Calculated properties

Formula & Symmetry & Method & Adsorption energy of intact NH₃ (RPBE) [eV] \\
\hline
chalcopyrite MgSiAs₂(110) surface & - & RPBE & -0.95 \\
tetragonal La₄Zn₃Bi₈(101) surface & No. 121 & RPBE & -0.67 \\
Heusler Co₂TiGe(110) surface & - & RPBE & -0.85 \\
orthorhombic NbSi(111) surface & No. 63 & RPBE & -0.49 \\